Computed values

r2SCAN run on CuGaSi2As4(210) (Pc) finished: γ_surf = 0.71 J m⁻²
r2SCAN run on LaRhC (P42/mmc), (001) surface finished: γ_surf = 1.46 J m⁻²
r2SCAN run on VSi2(013) (F222) finished: γ_surf = 2.26 J m⁻²
r2SCAN run on TaC(10-12) (P63/mmc) finished: γ_surf = 2.58 J m⁻²; vs observed: TaC (phase not stated): mean surface energy = 1.29 J/m² (1373 K)
r2SCAN run on Nb6IrSi (P-4m2), (100) surface finished: γ_surf = 2.50 J m⁻²
r2SCAN run on Sr2In3GaAs4(10-10) (P3m1) (remark: may be polar) finished: γ_surf = 0.65 J m⁻²
r2SCAN+rVV10 run on K3AgAl4O8 (P21/c), (10-1) surface finished: γ_surf = 1.33 J m⁻²
r2SCAN run on Zn2CoMn9N12(10-10) (P-3m1) finished: γ_surf = 1.88 J m⁻²
r2SCAN run on Cd3ZnSe4(310) (P-43m) (remark: perhaps lowered by a distortion) finished: γ_surf = 0.50 J m⁻²
r2SCAN run on DySc2Ta3N6(0001) (P63/mcm) finished: γ_surf = 2.70 J m⁻²
r2SCAN+rVV10 run on Pb4TeF6(0001) (R-3m) finished: γ_surf = 0.36 J m⁻²
r2SCAN run on Li2TlAl(331) (F-43m) finished: γ_surf = 0.60 J m⁻²
r2SCAN+rVV10 run on SmHgW2O8(001) (P-1), a different cut finished: γ_surf = 0.60 J m⁻²
r2SCAN run on CaTa2SbO3N3 (R3), (0001) surface finished: γ_surf = 1.13 J m⁻²
r2SCAN+rVV10 run on Ba3MgTe2S3(10-11) (P63/m) (remark: perhaps lowered by a distortion) finished: γ_surf = 0.44 J m⁻²
r2SCAN run on Ca3N2 (R-3c), (01-12) surface finished: γ_surf = 0.91 J m⁻²
r2SCAN run on Ta2WTc (Fm-3m), (110) surface finished: γ_surf = 3.18 J m⁻²
r2SCAN run on Ti3InO (Cmcm), (131) surface finished: γ_surf = 1.73 J m⁻²
r2SCAN+rVV10 run on CH2ClF(110) (P21) finished: γ_surf = 0.18 J m⁻²
r2SCAN run on Ga11O15N(01-1) (P1) finished: γ_surf = 1.05 J m⁻²
r2SCAN+rVV10 run on BaSnO2S(212) (P4/mmm) (remark: perhaps lowered by a distortion) finished: γ_surf = 0.50 J m⁻²
r2SCAN run on MnOs2Al3Ge2 (P4/mmm), (110) surface finished: γ_surf = 1.55 J m⁻²
PBEsol run on Ta6InSb(210) (Pm-3) finished: γ_surf = 2.33 J m⁻²
r2SCAN+rVV10 run on LuScBr4Cl2(100) (C2/m) finished: γ_surf = 0.10 J m⁻²
r2SCAN+rVV10 run on PtSn3Se4S4 (P-3m1), (10-18) surface finished: γ_surf = 0.49 J m⁻²
r2SCAN run on Cd2ZnAlSi2As5S(100) (P1) finished: γ_surf = 0.49 J m⁻²
PBEsol run on PaAu2Sn(331) (Fm-3m) finished: γ_surf = 1.14 J m⁻²
r2SCAN run on CaAl4Ti5N10(0001) (P3m1) finished: γ_surf = 1.67 J m⁻²
r2SCAN+rVV10 run on Sc3Se4 (Pm-3m), (100) surface finished: γ_surf = 0.66 J m⁻²
r2SCAN run on Be3AlPSe3(100) (Pmn21) finished: γ_surf = 0.68 J m⁻²
r2SCAN run on Zn4Sn3TaN8(001) (Cm) finished: γ_surf = 1.01 J m⁻²
r2SCAN run on ScTi2Ru3(11-21) (P-3m1) finished: γ_surf = 2.71 J m⁻²